Simulation summary

When the aqueous TaO(OH)2-OTaO(OH)2 + HF reaction (Ta–O cleavage, Ta2O5 cluster model) (4 further explicit waters, etchant at 1 mol/L, a path on which the metal first binds the new group) is calculated with ωB97M-V/SMD//B3LYP-D4 (remark: this method missed its lab check; the vibrations don't confirm a saddle; includes the metal's uptake of water; the metal may hold too few waters; forms with a further bridge, which can be much lower, were left out), the relative electronic energy of TS3 (Ta-O scission, separated reactants set to zero) is -148.7 kJ/mol.